First-principles data

Task: estimate the PET-OMat-S (machine-learned potential) result for the CaPd2As2(100) surface in I4/mmm, No. 139 (d_slab = 4.4 Å).
Answer: surface energy γ 0.63 J/m2

Task: estimate the LDA result for the (110) surface of B2 AlNi in Pm-3m (4.1 Å film) (remark: doubtful: it includes the strain energy of another functional's geometry).
Answer: surface energy γ 2.20 J/m2

Q: What does LDA (VWN) give for the ScAlN2(110) surface in P4/mmm, No. 123 (d_slab = 4.3 Å) (remark: doubtful: it includes the strain energy of another functional's geometry)?
A: The surface energy γ is 1.41 J/m2.

Task: estimate the PET-MAD-S 1.6+D3(BJ) (machine-learned potential) result for the (110) surface of rock-salt AgCl in Fm-3m (9.6 Å film).
Answer: surface energy γ 0.56 J/m2

Q: What does MACE-MPA-0 (machine-learned potential) give for the (10-10) surface plane of sudburyite (PdSb) (d_slab = 3.6 Å)?
A: The surface energy γ is 0.53 J/m2.

Task: estimate the MACE-MPA-0 (machine-learned potential) result for the SrAs2O6(11-20) surface in P-31m, No. 162 (d_slab = 4.9 Å).
Answer: surface energy γ 0.71 J/m2

Q: What does PET-MAD-S 1.6 (machine-learned potential) give for the KSnAs(10-10) surface in P6_3mc, No. 186 (d_slab = 10.7 Å)?
A: The surface energy γ is 0.66 J/m2.

Q: What does GGA-PBE give for the (010) surface of FeCoB in Ima2 (7.5 Å film) (remark: doubtful: it includes the strain energy of another functional's geometry)?
A: The surface energy γ is 3.36 J/m2.

Q: What does GGA-PBE give for the (100) surface of MoReNi4 in C2/m (7.6 Å film)?
A: The surface energy γ is 2.47 J/m2.

Q: What does PET-MAD-S 1.6+D3(BJ) (machine-learned potential) give for the antifluorite Li2Te(111) surface in Fm-3m, No. 225 (d_slab = 11.2 Å)?
A: The surface energy γ is 0.39 J/m2.

Q: What does r2SCAN+rVV10 give for the ZrTi2N3(10-10) surface in P-3m1, No. 164 (d_slab = 8.0 Å) (remark: doubtful: it includes the strain energy of another functional's geometry)?
A: The surface energy γ is 2.99 J/m2.

Q: What does MACE-MPA-0 (machine-learned potential) give for the PrSbTe(100) surface in P4/nmm, No. 129 (d_slab = 4.4 Å)?
A: The surface energy γ is 0.44 J/m2.

Q: What does MACE-MPA-0 (machine-learned potential) give for the MnP-type ZrTe(100) surface (d_slab = 7.4 Å)?
A: The surface energy γ is 0.85 J/m2.

Q: What does GGA-PBE give for the (110) surface of HfZr2N3 in I4/mmm (4.5 Å film) (remark: doubtful: it includes the strain energy of another functional's geometry)?
A: The surface energy γ is 1.49 J/m2.

Task: estimate the MACE-MPA-0 (machine-learned potential) result for the InGaPAs(11-20) surface in R3m, No. 160 (d_slab = 8.3 Å).
Answer: surface energy γ 0.54 J/m2

Q: What does PET-OMAD-S (machine-learned potential) give for the B20 RhGe(001) surface (d_slab = 4.8 Å)?
A: The surface energy γ is 1.23 J/m2.

Q: What does GGA-PBEsol give for the ZrNiSi2(010) surface in Pmn2_1, No. 31 (d_slab = 11.3 Å)?
A: The surface energy γ is 2.31 J/m2.

Q: What does LDA give for the TaRe(100) surface in Cmmm, No. 65 (d_slab = 9.4 Å)?
A: The surface energy γ is 3.87 J/m2.

Q: What does AM05 give for the Sr2AgO4(001) surface in I4/mmm, No. 139 (d_slab = 12.5 Å) (remark: doubtful: the reference from which the result counts may be unsound)?
A: The surface energy γ is 0.70 J/m2.

Q: What does LDA give for the Tl2BiSbSe4(010) surface in C2/m, No. 12 (d_slab = 4.2 Å) (remark: doubtful: it includes the strain energy of another functional's geometry)?
A: The surface energy γ is 0.33 J/m2.

Task: estimate the WC result for the wurtzite-derived MgGeN2(100) surface (d_slab = 10.9 Å) (remark: doubtful: it includes the strain energy of another functional's geometry).
Answer: surface energy γ 1.89 J/m2

Q: What does vdW-DF give for the Ga2PSb(11-20) surface in R3m, No. 160 (d_slab = 6.2 Å) (remark: doubtful: it includes the strain energy of another functional's geometry)?
A: The surface energy γ is 0.51 J/m2.

Q: What does PET-OMAD-S+D3(BJ) (machine-learned potential) give for the cubic BAs(110) surface (d_slab = 8.5 Å)?
A: The surface energy γ is 2.06 J/m2.

Task: estimate the LAK result for the HgZnSSe(11-20) surface in P3m1, No. 156 (d_slab = 8.1 Å) (remark: doubtful: it includes the strain energy of another functional's geometry).
Answer: surface energy γ 0.28 J/m2

Task: estimate the PET-OMAD-S (machine-learned potential) result for the (010) surface of BaSbCl in Cc (5.3 Å film) (remark: doubtful: the cells may differ in a second way, such as a distortion that only some of them made, so their differences needn't come from the stated change).
Answer: surface energy γ -0.08 J/m2

Q: What does GGA-PBE give for the Nb2AsP(010) surface in Pc, No. 7 (d_slab = 9.6 Å) (remark: doubtful: it includes the strain energy of another functional's geometry)?
A: The surface energy γ is 1.85 J/m2.

Task: estimate the GGA-PBE result for the B27 TiSi(001) surface (d_slab = 10.0 Å).
Answer: surface energy γ 2.41 J/m2

Task: estimate the GGA-PBE result for the ZrO2(100) surface in P4_2/nmc, No. 137 (d_slab = 9.0 Å) (remark: doubtful: it includes the strain energy of another functional's geometry).
Answer: surface energy γ 1.30 J/m2
When ZrO2 (tetragonal, P42/nmc) is measured, the mean surface energy is 0.9 J/m² (powder, nanostructure, surface enthalpy, nanocrystalline, area from XRD crystallite size, oxide melt solution calorimetry).

Q: What does GGA-PBE give for the alpha-cristobalite-like CO2(100) surface (d_slab = 4.0 Å) (remark: doubtful: it includes the strain energy of another functional's geometry)?
A: The surface energy γ is -0.65 J/m2.

Task: estimate the RPBE result for the CuPt-type InGaAs2(11-20) surface (d_slab = 4.2 Å) (remark: doubtful: it includes the strain energy of another functional's geometry).
Answer: surface energy γ 0.29 J/m2

Q: What does GGA-PBE give for the wurtzite ZnS(11-20) surface (d_slab = 5.8 Å)?
A: The surface energy γ is 0.41 J/m2.

Task: estimate the GGA-PBEsol result for the W2MoSi6(001) surface in Fmmm, No. 69 (d_slab = 20.4 Å).
Answer: surface energy γ 2.56 J/m2